Calculated properties

nickel tin selenide Ni5SnSe2 (I4/mmm) | r2SCAN+rVV10 | theoretical band-gap energy (incl. SOC) 0.00 eV